r2SCAN+rVV10//PBE0-D3(BJ) predicts that the gas-phase reaction Ni(EtCp)2 → Ni(EtCp)(CH3) + cyclo[C(CH2)CHCHCHCH] (remark: the same calculation in ωB97M-V missed its lab check on main-group barriers; the saddle lies below the separated products; a bond opens before this saddle, over an unknown barrier) has an activation enthalpy at 298 K (one step) of 248.7 kJ/mol.
r2SCAN-D4//ωB97X-D3(BJ) predicts that the gas-phase reaction Al(CH3)3 + SiH(OSiH3)3 → AlH(CH3)2 + Si(CH3)(OSiH3)3 (second reactant: a molecular model of a hydride; surface modeled: silica) (remark: not checked against measurements) has an activation enthalpy at 298 K (from separated reactants, singlet path) of 59.9 kJ/mol.
PW6B95-D3(BJ)//ωB97X-D3(BJ) (ωB97X-V for some structures) predicts that the gas-phase reaction MoOF4 + C6H5OH → Mo(OC6H5)(OH)F4 (second reactant: a molecular model of a phenolic hydroxyl; surface modeled: an oxidised carbon mask, or a resist) (remark: not checked against measurements) has an activation enthalpy at 298 K (from separated reactants, singlet path) of 90.2 kJ/mol.
ωB97M(2)//PBE0-D3(BJ) predicts that the gas-phase reaction SiH3(NMe2) + H2O → SiH3(OH) + HNMe2 (remark: not checked against measurements; the barrier from the reactants' complex may be much higher) has an activation enthalpy at 298 K (one step, from separated reactants) of 64.5 kJ/mol.
PW6B95-D3(BJ)//ωB97X-D3(BJ) predicts that the gas-phase reaction Al(CH3)3 + HOSiH2OSiH2OH → Al(OSiH2OSiH2OH)(CH3)2 + CH4 (second reactant: a molecular model of a pair of neighbouring silanols; surface modeled: silica) (remark: not checked against measurements; a proton relay through the neighboring OH wasn't searched, and can be far lower) has an activation enthalpy at 298 K (from separated reactants, singlet path) of -32.9 kJ/mol.
ωB97M-V//ωB97X-D3(BJ) gives the gas-phase reaction HF + cyclo[OSiH2OSiH2OSiH2OSiH2] → HOSiH2OSiH2OSiH2OSiH2F (second reactant: a molecular model of a siloxane ring of four Si; surface modeled: silica) (remark: not checked against measurements) an activation enthalpy at 298 K (from separated reactants, singlet path) of 63.5 kJ/mol.
ωB97M-V//PBE0-D3(BJ) gives the gas-phase reaction Y(vinyl)3 → YH(vinyl)2 + C2H2 (remark: not checked against measurements; the saddle lies below the separated products) an activation enthalpy at 298 K (one step) of 148.7 kJ/mol, a Gibbs energy of activation at 298 K and 1 bar (one step) of 150 kJ/mol, a Gibbs energy of activation at 500 K and 1 bar (one step) of 150 kJ/mol and a Gibbs energy of activation at 700 K and 1 bar (one step) of 149 kJ/mol.
PBE0-D3(BJ) predicts that the gas-phase reaction Pt(MeCp)(CH3)3 → Pt(CH3)2 + cyclo[C(CH3)CH(CH3)CHCHCH] (remark: the same calculation in ωB97M-V missed its lab check on main-group barriers) has an activation enthalpy at 298 K (one step) of 191.0 kJ/mol and an activation entropy at 298 K and 1 bar (one step) of -6 J/(mol K).
ωB97M(2)//PBE0-D3(BJ) predicts that the gas-phase reaction Rh(EtCp)(chd) + NH3 → Rh(NH2)(chd) + EtCpH (chd: 1,3-cyclohexadiene) (remark: not checked against measurements; the saddle lies below the separated products; the barrier from the reactants' complex may be much higher) has an activation enthalpy at 298 K (one step, from separated reactants) of 177.4 kJ/mol.
PBE0-D3(BJ)//ωB97X-D3(BJ) predicts that the gas-phase reaction RhCl3 + N2H4 → Rh(NH2NH)Cl2 + HCl (remark: the same calculation in ωB97M-V missed its lab check on activation energies; the saddle lies below the separated products; a ground state's spin is unsure) has an activation enthalpy at 298 K (from separated reactants, singlet path) of -152.9 kJ/mol.
PBE0-D3(BJ) predicts that the gas-phase reaction Sc(Me-amd)3 → Sc(Me-amd)2(CH3) + CH3NCNCH3 (Me-amd: N,N'-dimethylacetamidinate) (remark: the same calculation in ωB97M-V missed its lab check on main-group barriers; the saddle lies below the separated products; a bond opens before this saddle, over an unknown barrier) has an activation enthalpy at 298 K (one step) of 247.0 kJ/mol and an activation entropy at 298 K and 1 bar (one step) of 4 J/(mol K).
CCSD(T)//PBE0-D3(BJ) predicts that the gas-phase reaction SiH3(NiPr2) + H2O → SiH2(NiPr2)(OH) + H2 (remark: not checked against measurements; the barrier from the reactants' complex may be much higher) has an activation enthalpy at 298 K (one step, from separated reactants) of 139.7 kJ/mol.
r2SCAN-D4//ωB97X-D3(BJ) gives the gas-phase ligand exchange MoH2Cp2 + SiH2I2 → MoHCp2I + SiH3I (remark: not checked against measurements; part of the path wasn't followed, so the barrier may be higher) an activation enthalpy at 298 K (from separated reactants, singlet path) of 89.7 kJ/mol.
ωB97M-V//ωB97X-D3(BJ) gives the gas-phase reaction SiH2I2 + N2H4 → SiH2INHNH2 + HI (remark: this method missed its lab check on activation energies; the saddle lies below the separated products) an activation enthalpy at 298 K (from separated reactants, singlet path) of 4.7 kJ/mol.
r2SCAN-D4//ωB97X-D3(BJ) gives the gas-phase oxidative addition CoCp(CO) + SiH2Cl2 → Co(SiH2Cl)CpCl(CO) (remark: the same calculation in ωB97M-V missed its lab check on activation energies) an activation enthalpy at 298 K (from separated reactants, triplet path) of 20.6 kJ/mol.
PW6B95-D3(BJ)//ωB97X-D3(BJ) (ωB97X-V for some structures) gives the gas-phase reaction MoO2Br2 + SiH(NH2)3 → MoH(O)2Br + SiBr(NH2)3 (second reactant: a molecular model of a hydride on nitride; surface modeled: silicon nitride) (remark: not checked against measurements; the saddle lies below the separated products; another of the model's groups binds in the highest saddle, which may lie too low) an activation enthalpy at 298 K (from separated reactants, singlet path) of 13.0 kJ/mol.
PW6B95-D3(BJ)//ωB97X-D3(BJ) gives the gas-phase reaction HCl + SiH(OSiH3)3 → H2 + SiCl(OSiH3)3 (second reactant: a molecular model of a hydride; surface modeled: silica) (remark: not checked against measurements) an activation enthalpy at 298 K (from separated reactants, singlet path) of 123.3 kJ/mol.
PBE0-D3(BJ)//ωB97X-D3(BJ) predicts that the gas-phase reaction Mo(N(CH3)2)4 + SiH3OH → Mo(N(CH3)2)3(OSiH3) + HN(CH3)2 (second reactant: a molecular model of a lone silanol, in its smallest model; surface modeled: silica) (remark: not checked against measurements) has an activation enthalpy at 298 K (from separated reactants, singlet path) of -16.2 kJ/mol.
CCSD(T)//PBE0-D3(BJ) gives the gas-phase reaction CoF2 + H2 → CoHF + HF (remark: not checked against measurements; the saddle lies below the separated products; the program warned about an electronic state; oxidative addition wasn't searched) an activation enthalpy at 298 K (one step, from separated reactants) of 74.5 kJ/mol.
ωB97M-V//ωB97X-D3(BJ) predicts that the gas-phase oxidative addition Ir(acac)(CO)2 + H2 → IrH2(acac)(CO)2 (acac: acetylacetonate) (remark: this method missed its lab check on activation energies) has an activation enthalpy at 298 K (from separated reactants, singlet path) of 94.4 kJ/mol.
PBE0-D3(BJ)//ωB97X-D3(BJ) (ωB97X-V for some structures) predicts that the gas-phase silylation WOF4 + SiH4 → WO(SiH3)F3 + HF (remark: not checked against measurements) has an activation enthalpy at 298 K (from separated reactants, singlet path) of 173.9 kJ/mol.
CCSD(T)//PBE0-D3(BJ) predicts that the gas-phase reaction NbMe5 + H2O → NbMe4(OH) + CH4 (remark: not checked against measurements; the barrier from the reactants' complex may be much higher) has an activation enthalpy at 298 K (one step, from separated reactants) of 16.8 kJ/mol.
RPBE//PBE0-D3(BJ) gives the gas-phase reaction Ni(CH2CHCH2)Cp → Ni + cyclo[CH(CH2CHCH2)CHCHCHCH] (remark: the same calculation in ωB97M-V missed its lab check on main-group barriers; the saddle lies below the separated products; the products need a change of spin) an activation enthalpy at 298 K (one step) of 172.9 kJ/mol.
r2SCAN-D4//ωB97X-D3(BJ) gives the reaction SiH3N(CH3)2(g) + SiH2Cl2(g) → SiH3SiHCl2(g) + HN(CH3)2(g) (remark: not checked against measurements) an activation enthalpy at 298 K (from separated reactants, singlet path) of 132.8 kJ/mol.